DFT results

Calculations on an O atom (neighbours Ga at 1.84 Å (which has 4 O), Zn at 1.96 Å (4 O), Zn at 2.02 Å (4 O), Ga at 2.12 Å (4 O); 2.95 Å from the defect) at an O vacancy holding one H (charge +1; as H on metal; the missing O was bonded to 2 Ga and 1 Zn; nearest metals Zn at 1.9 Å, Ga at 2.0 Å, Ga at 2.4 Å, Zn at 3.2 Å and Ga at 3.3 Å) in amorphous Ga-Zn oxide (Ga:Zn = 1:2) with LAK ΔSCF on r²SCAN geometries (remark: not checked against measurements; a learned potential made the glass; without the cell's charged background, about 0.2 eV higher per unit of positive charge) yield a core-level O 1s binding-energy shift (relative to its element's mean in the defect-free film) of 0.51 eV.
With LAK ΔSCF on r²SCAN geometries, we obtain for an O atom (bonded to 1 Ta at 1.86 Å and 1 Al at 1.91 Å with an angle of 109°; bonded to the added Ta; 4.1 Å into the amorphous Al2O3 from the electrode's outer plane) at Ta on Al's site (2.4 Å into the amorphous Al2O3 from the electrode's outer plane) in a stack of amorphous Al<sub>2</sub>O<sub>3</sub> capacitor with TaN(001) electrodes and 4.8 excess O atoms per nm² (remark: atoms' shifts narrowly missed their lab check; one small model of the interface; the stack has a lower, rebuilt form) a core-level O 1s binding-energy shift (relative to the same atom without the defect) of -0.24 eV.
With HSE06 ΔSCF on r²SCAN+rVV10 geometries, we obtain for an O atom (bonded to P and In of the surface) of reacted RuO4 (split into O3Ru (on In and P) and O (on In and P)) on bare InP(110) (coverage 0.68 per nm²) (remark: not checked against measurements; other products may be lower) a core-level O 1s binding-energy shift (relative to O bonded to Ru in gaseous RuO4) of -3.26 eV.
With r²SCAN ΔSCF, we obtain for an O atom (neighbours Ga at 1.79 Å (which has 4 O), Ga at 1.96 Å (5 O), Zn at 1.97 Å (4 O)) in a-GaZnO (Ga:Zn = 5:1) (defect-free, quenched sample 8) (remark: not checked against measurements; a learned potential made the glass) a core-level O 1s binding-energy shift (relative to its element's mean in the defect-free film) of -0.46 eV.
Calculations on an O atom (bonded to 2 Si at 1.61 to 1.63 Å with an angle of 150°; 2.5 Å from the defect's centre; 0.2 Å into the amorphous SiO2 from the interface) at interstitial H (charge +1; 1.3 Å into the Si from the interface) in a stack of SiO<sub>2</sub>/Si(110) with r²SCAN ΔSCF on HSE06 geometries (remark: atoms' shifts narrowly missed their lab check; one small model of the interface) yield a core-level O 1s binding-energy shift (relative to the mean line inside the amorphous SiO2 without the defect) of -0.12 eV.
Calculations on an O atom (bonded to H and C; donating an H bond to O) of intact adsorbed hexafluoroacetylacetone (enol) on adsorbate-free Pt (111) facet (coverage 0.94 per nm²) with RPBE ΔSCF on r²SCAN+rVV10 geometries (remark: not checked against measurements) yield a core-level O 1s binding-energy shift (relative to O bonded to H and C in gaseous Hhfac, after adding the adsorbate-free surface's work function) of -2.70 eV.
With r²SCAN ΔSCF, we obtain for an O atom (neighbours In at 2.07 Å (which has 5 O), Zn at 2.08 Å (4 O), In at 2.12 Å (5 O); 2.0 Å from the defect) at an O vacancy with one H 3.5 Å away (charge -1; as H on metal; the missing O was bonded to 3 In and 1 Zn; the metals nearest to the vacant site are Zn at 1.5 Å, Zn at 1.7 Å, Zn at 1.8 Å, Zn at 2.4 Å and Zn at 3.2 Å) in amorphous InGaZnO<sub>4</sub> (remark: not checked against measurements; a learned potential made the glass; metals trap two of the electrons, and in HSE06 such forms are almost never as stable as charge +1; includes a lasting rearrangement of the glass; without the cell's charged background, about 0.2 eV higher per unit of positive charge) a core-level O 1s binding-energy shift (relative to its element's mean in the defect-free film) of -1.22 eV.
With r²SCAN ΔSCF on HSE06 geometries, we obtain for an O atom (bonded to 1 H at 0.98 Å and 2 Al at 1.78 to 1.87 Å; bonded to the added H; 2.4 Å into the amorphous Al2O3 from the interface) at an O vacancy with added 2 H (charge +4; 1.1 Å into the amorphous Al2O3 from the interface) in a stack of amorphous Al2O3 on amorphous InGa3Zn2O8 (remark: atoms' shifts narrowly missed their lab check; one small model of the interface; includes a wider rearrangement of the stack; an unsure alignment; atoms move off their sites; the passivant doesn't stay bonded at the defect) a core-level O 1s binding-energy shift (relative to the mean line inside the amorphous Al2O3 without the defect) of 3.38 eV.
Calculations on an O atom (bonded to 1 Si at 1.64 Å, 1 In at 2.11 Å and 1 Zn at 2.18 Å; 2.9 Å from the defect's centre; 0.4 Å into the amorphous InGaZnO4 from the interface) at N on O's site with added H (charge 0; 0.6 Å into the amorphous InGaZnO4 from the interface) in a stack of atomistic model 2 of the all-amorphous SiO<sub>2</sub>-on-InGaZnO<sub>4</sub> stack with HSE06 ΔSCF (remark: atoms' shifts narrowly missed their lab check; one small model of the interface) yield a core-level O 1s binding-energy shift (relative to the same atom without the defect) of -0.09 eV.
Calculations on an O atom (bonded to 2 Zr at 2.11 to 2.24 Å and 2 Hf at 2.15 to 2.17 Å; 2.5 Å from the defect's centre; 5.2 Å into the orthorhombic Hf0.5Zr0.5O2 from the interface) at an O vacancy (charge -2; 4.5 Å into the orthorhombic Hf0.5Zr0.5O2 from the interface) in a stack of orthorhombic Hf<sub>0.5</sub>Zr<sub>0.5</sub>O<sub>2</sub>(100) slab supported on non-crystalline SiO<sub>2</sub> with r²SCAN ΔSCF on HSE06 geometries (remark: atoms' shifts narrowly missed their lab check; one small model of the interface; the alloy is an ordered stand-in) yield a core-level O 1s binding-energy shift (relative to the mean line inside the orthorhombic Hf0.5Zr0.5O2 without the defect) of 0.16 eV.
Calculations on an O atom (neighbours In at 2.10 Å (which has 5 O), In at 2.12 Å (5 O), In at 2.30 Å (6 O), In at 2.31 Å (5 O); 2.43 Å from the defect) at an O vacancy (charge 0; the missing O was bonded to 4 In; nearest metals In at 1.9 Å, In at 2.3 Å, In at 2.5 Å, In at 2.7 Å and Zn at 3.1 Å) in amorphous In-Zn oxide (In:Zn = 5:1) with HSE06 ΔSCF on r²SCAN geometries (remark: not checked against measurements; a learned potential made the glass; it may ionize in a larger cell) yield a core-level O 1s binding-energy shift (relative to its element's mean in the defect-free film) of 0.05 eV.
Calculations on an O atom (bonded to C, and to Ge of the surface) of intact adsorbed acetone on pristine p(2×2)-reconstructed Ge(100) with buckled dimers (coverage 0.78 per nm²) with PBEsol ΔSCF on r²SCAN+rVV10 geometries (remark: not checked against measurements) yield a core-level O 1s binding-energy shift (relative to O bonded to C in gaseous acetone) of -2.64 eV.
Calculations on C on O's site next to Sc on Hf's site in HfZrO4 in Pc (polar orthorhombic phase, Hf and Zr in alternate (001) planes, charge -1, on the O site with 2 Hf at 2.04 to 2.13 Å and 1 Zr at 2.17 Å, atom: O with 1 C at 1.53 Å, 1 Sc at 2.07 Å, 1 Zr at 2.11 Å and 1 Hf at 2.77 Å, 1.5 Å from the defect) with HSE06 ΔSCF on r²SCAN geometries (remark: such values missed their lab check) yield a core-level O 1s binding-energy shift (relative to the same site in the perfect crystal) of 0.92 eV and a core-level O 1s binding-energy shift (relative to the mean over O's sites in the perfect crystal) of 0.68 eV.
Calculations on an O atom (neighbours Ga at 1.83 Å (which has 4 O), Ga at 1.88 Å (4 O), Ga at 1.92 Å (4 O); 2.42 Å from the defect) at an O vacancy (charge +2; the missing O was bonded to 3 Ga; nearest metals Ga at 2.2 Å, Ga at 2.6 Å, Ga at 2.9 Å, Ga at 3.1 Å and Ga at 3.1 Å) in a-InGaO (In:Ga = 1:5) with HSE06 ΔSCF on r²SCAN geometries (remark: not checked against measurements; a learned potential made the glass; without the cell's charged background, about 0.2 eV higher per unit of positive charge) yield a core-level O 1s binding-energy shift (relative to its element's mean in the defect-free film) of 1.36 eV.
Calculations on an O atom (bonded to 2 Si at 1.60 to 1.62 Å with an angle of 125°; 4.2 Å from the defect's centre; 2.8 Å into the amorphous SiO2 from the interface) at an O vacancy (charge 0; 2.9 Å into the amorphous SiO2 from the interface) in a stack of amorphous SiO<sub>2</sub> with an amorphous Al<sub>2</sub>O<sub>3</sub> overlayer with HSE06 ΔSCF (remark: atoms' shifts narrowly missed their lab check; one small model of the interface) yield a core-level O 1s binding-energy shift (relative to the same atom without the defect) of 0.02 eV.
Calculations on an O atom (neighbours In at 2.06 Å (which has 3 O), In at 2.19 Å (6 O), In at 2.20 Å (6 O); 1.71 Å from the defect) at an O vacancy with two H 4.1 and 4.2 Å away (charge 0; as two H on metals; the missing O was bonded to 4 In; the metals nearest to the vacant site are In at 2.3 Å, In at 2.6 Å, In at 2.6 Å, In at 2.8 Å and Zn at 3.0 Å) in amorphous In-Zn oxide (In:Zn = 1:2) with LAK ΔSCF on r²SCAN geometries (remark: not checked against measurements; a learned potential made the glass) yield a core-level O 1s binding-energy shift (relative to its element's mean in the defect-free film) of -0.49 eV.
With HSE06 ΔSCF on r²SCAN geometries, we obtain for an O atom (neighbours Ga at 1.86 Å (which has 5 O), Ga at 1.98 Å (4 O), In at 2.07 Å (5 O); 2.44 Å from the defect) at interstitial H (charge -1; as H on metal; nearest metals Ga at 1.6 Å, Ga at 2.0 Å, Ga at 2.9 Å, Ga at 3.0 Å and In at 3.1 Å) in a-InGaO (In:Ga = 1:2) (remark: not checked against measurements; a learned potential made the glass; usually not the lowest form at this charge; without the cell's charged background, about 0.2 eV higher per unit of positive charge) a core-level O 1s binding-energy shift (relative to its element's mean in the defect-free film) of -0.40 eV.
With r²SCAN ΔSCF, we obtain for an O atom (bonded to 1 H at 0.98 Å, 1 Ti at 2.18 Å and 2 Zr at 2.32 to 2.50 Å; bonded to the added H; 2.0 Å into the amorphous ZrO2 from the electrode's outer plane) at interstitial H (2.0 Å into the amorphous ZrO2 from the electrode's outer plane) in a stack of amorphous ZrO<sub>2</sub> capacitor with TiN(001) electrodes and 5.2 excess O atoms per nm² (remark: atoms' shifts narrowly missed their lab check; one small model of the interface) a core-level O 1s binding-energy shift (relative to the same atom without the defect) of 1.87 eV.
With r²SCAN ΔSCF, we obtain for an O atom (neighbours Zn at 2.02 Å (which has 3 O), Zn at 2.11 Å (4 O), In at 2.20 Å (5 O), In at 2.22 Å (5 O); 3.0 Å from the defect) at an O vacancy holding one H (charge +1; as H on metal; the missing O was bonded to 4 Zn; nearest metals Zn at 1.9 Å, Zn at 2.0 Å, Zn at 2.2 Å, Zn at 2.3 Å and Zn at 2.7 Å) in a-InZnO (In:Zn = 1:5) (remark: not checked against measurements; a learned potential made the glass; without the cell's charged background, about 0.2 eV higher per unit of positive charge) a core-level O 1s binding-energy shift (relative to its element's mean in the defect-free film) of 0.19 eV.
With LAK ΔSCF on r²SCAN geometries, we obtain for an O atom (neighbours Ga at 1.85 Å (which has 4 O), Ga at 1.94 Å (5 O), In at 2.09 Å (5 O); 2.83 Å from the defect) at an O vacancy holding one H (charge +1; as H on metal; the missing O was bonded to 3 In; nearest metals In at 2.2 Å, In at 2.5 Å, In at 2.6 Å, In at 2.8 Å and Ga at 3.0 Å) in a-InGaO (In:Ga = 3:1) (remark: not checked against measurements; a learned potential made the glass; without the cell's charged background, about 0.2 eV higher per unit of positive charge) a core-level O 1s binding-energy shift (relative to its element's mean in the defect-free film) of 0.56 eV.
With HSE06 ΔSCF on r²SCAN geometries, we obtain for an O atom (neighbours Zn at 2.03 Å (which has 5 O), In at 2.08 Å (6 O), Zn at 2.08 Å (4 O), In at 2.10 Å (4 O); 3.17 Å from the defect) at an O vacancy holding one H (charge -1; as H on metal; the missing O was bonded to 1 In, 1 Ga and 1 Zn; nearest metals Ga at 1.5 Å, In at 1.9 Å, Zn at 2.4 Å, Ga at 3.4 Å and Ga at 3.6 Å) in amorphous 2:1:1 indium-gallium-zinc oxide (remark: not checked against measurements; a learned potential made the glass; it may ionize in a larger cell; metals trap two of the electrons, and in HSE06 such forms are almost never as stable as charge +1; without the cell's charged background, about 0.2 eV higher per unit of positive charge) a core-level O 1s binding-energy shift (relative to its element's mean in the defect-free film) of 0.19 eV.
With HSE06 ΔSCF on r²SCAN geometries, we obtain for an O atom (neighbours Zn at 1.90 Å (which has 3 O), In at 2.11 Å (5 O), In at 2.14 Å (6 O), In at 2.46 Å (6 O); 2.28 Å from the defect) at an O vacancy (charge +2; the missing O was bonded to 2 In and 1 Zn; nearest metals In at 2.3 Å, Zn at 2.4 Å, In at 2.6 Å, Zn at 2.9 Å and In at 3.1 Å) in amorphous 4:1:1 indium-gallium-zinc oxide (remark: not checked against measurements; a learned potential made the glass; without the cell's charged background, about 0.2 eV higher per unit of positive charge) a core-level O 1s binding-energy shift (relative to its element's mean in the defect-free film) of 0.07 eV.
With PBEsol ΔSCF on r²SCAN geometries, we obtain for an O atom (bonded to 4 Zr at 2.07 to 2.43 Å; 3.7 Å into the amorphous ZrO2 from the electrode's outer plane) in a stack of Pt(111)/amorphous ZrO<sub>2</sub>/Pt(111) stack (remark: atoms' shifts narrowly missed their lab check; one small model of the interface; the shift's zero is unsure by a few tenths of an eV) a core-level O 1s binding-energy shift (relative to the mean line 3 to 5.5 Å from the metal in the amorphous ZrO2) of 0.86 eV, an initial-state part of the O 1s shift (relative to the mean line 3 to 5.5 Å from the metal in the amorphous ZrO2) of 0.63 eV and a final-state (screening) part of the O 1s shift (relative to the mean line 3 to 5.5 Å from the metal in the amorphous ZrO2) of 0.23 eV.
Calculations on an O atom (in C11H10Co2O5; bonded to C, and to Ti of the surface; O-C 1.19 Å, O-surface Ti 2.28 Å; one of 3 alike) of the adsorbed product of the step CCTBA → CO* + C11H10Co2O5* (CCTBA dissociates at its Co-C bond) on bare TiN (100) substrate (coverage 0.86 per nm²) with PBEsol ΔSCF on r²SCAN+rVV10 geometries (remark: not checked against measurements; the product may have lower forms) yield a core-level O 1s binding-energy shift (relative to O bonded to C in gaseous CCTBA, after adding the adsorbate-free surface's work function) of -3.69 eV.
Calculations on an O atom (bonded to 3 Hf at 1.98 to 2.27 Å; 3.7 Å from the defect's centre; 2.1 Å into the amorphous HfO2 from the interface) at an O vacancy (charge +2; 2.7 Å into the amorphous HfO2 from the interface) in a stack of HfO<sub>2</sub>/Si(001) with PBEsol ΔSCF on HSE06 geometries (remark: atoms' shifts narrowly missed their lab check; one small model of the interface; includes a wider rearrangement of the stack; atoms move off their sites) yield a core-level O 1s binding-energy shift (relative to the mean line inside the amorphous HfO2 without the defect) of 0.27 eV, an initial-state part of the O 1s shift (relative to the mean line inside the amorphous HfO2 without the defect) of 0.42 eV and a final-state (screening) part of the O 1s shift (relative to the mean line inside the amorphous HfO2 without the defect) of -0.15 eV.
Calculations on the (H<sub>i</sub> + Al<sub>La</sub>) complex in hexagonal La<sub>2</sub>O<sub>3</sub> in P-3m1 (charge +1, atom: O with 1 H at 0.98 Å and 5 La at 2.60 to 2.82 Å, 1.0 Å from the defect) with PBEsol ΔSCF on r²SCAN geometries (remark: such values missed their lab check) yield a core-level O 1s binding-energy shift (relative to the same site in the perfect crystal) of 2.39 eV and a core-level O 1s binding-energy shift (relative to the mean over O's sites in the perfect crystal) of 2.13 eV.
With PBEsol ΔSCF on r²SCAN geometries, we obtain for the (Ga<sub>Zr</sub> + Ga<sub>Zr</sub>) complex in m-ZrO<sub>2</sub> (charge 0, atom: O with 1 O at 1.50 Å, 1 Ga at 1.91 Å and 1 Zr at 2.78 Å, 1.9 Å from the defect) (remark: such values missed their lab check) a core-level O 1s binding-energy shift (relative to the same site in the perfect crystal) of 2.16 eV and a core-level O 1s binding-energy shift (relative to the mean over O's sites in the perfect crystal) of 1.93 eV.
Calculations on an O atom (bonded to 3 Zr at 2.06 to 2.29 Å; 3.2 Å from the defect's centre; 5.8 Å into the amorphous ZrO2 from the other interface) at an O vacancy (charge +1; spin moment 1 μB; 5.7 Å into the amorphous ZrO2 from the interface) in a stack of amorphous ZrO2 on amorphous Al2O3 with r²SCAN ΔSCF on HSE06 geometries (remark: atoms' shifts narrowly missed their lab check; one small model of the interface; the mean of any spin-split line) yield a core-level O 1s binding-energy shift (relative to the same atom without the defect) of 0.09 eV.
Calculations on an O atom (bonded to 2 Hf at 1.91 to 1.99 Å with an angle of 122°; 2.2 Å from the defect's centre; 2.3 Å into the amorphous HfO2 from the electrode's outer plane) at a Ti vacancy (in the electrode's outer plane) in a stack of metal-insulator-metal stack (amorphous HfO<sub>2</sub>, Ti<sub>3</sub>AlC(001) electrodes) with r²SCAN ΔSCF (remark: atoms' shifts narrowly missed their lab check; one small model of the interface; the stack's own moments are left out) yield a core-level O 1s binding-energy shift (relative to the same atom without the defect) of -0.41 eV.
Calculations on the (V<sub>O</sub> + Ga<sub>Ti</sub>) complex in rutile (TiO<sub>2</sub>) (charge +1, atom: O with 1 Ga at 1.89 Å and 2 Ti at 1.90 to 2.05 Å, 1.9 Å from the defect) with r²SCAN ΔSCF (remark: such values missed their lab check) yield a core-level O 1s binding-energy shift (relative to the perfect crystal) of 0.29 eV, an initial-state part of the O 1s shift (relative to the perfect crystal) of 0.10 eV and a final-state (screening) part of the O 1s shift (relative to the perfect crystal) of 0.19 eV.
With PBEsol ΔSCF on HSE06 geometries, we obtain for an O atom (bonded to 2 Hf at 1.90 to 1.99 Å with an angle of 116°; 3.6 Å from the defect's centre; 0.2 Å into the monoclinic HfO2 from the interface) at Y on Hf's site (charge -1; 0.9 Å into the monoclinic HfO2 from the interface) in a stack of m-HfO<sub>2</sub>(001) on a-SiO<sub>2</sub> (remark: atoms' shifts narrowly missed their lab check; one small model of the interface) a core-level O 1s binding-energy shift (relative to the same atom without the defect) of -0.48 eV, an initial-state part of the O 1s shift (relative to the same atom without the defect) of -0.49 eV and a final-state (screening) part of the O 1s shift (relative to the same atom without the defect) of 0.01 eV.
With LAK ΔSCF on r²SCAN geometries, we obtain for an O atom (neighbours Ga at 1.82 Å (which has 4 O), Ga at 1.88 Å (5 O), In at 2.10 Å (6 O); 3.42 Å from the defect) at an O vacancy holding two H (charge 0; as two H on metals; the missing O was bonded to 3 In and 1 Ga; nearest metals In at 2.1 Å, Ga at 2.2 Å, In at 2.4 Å, In at 2.4 Å and Ga at 3.7 Å) in amorphous 3:2:1 indium-gallium-zinc oxide (remark: not checked against measurements; a learned potential made the glass) a core-level O 1s binding-energy shift (relative to its element's mean in the defect-free film) of -0.91 eV.